Computed values

## 2H-LiNbS<sub>2</sub>
GW (G0W0@PBE) results
theoretical smallest direct gap: 2.050 eV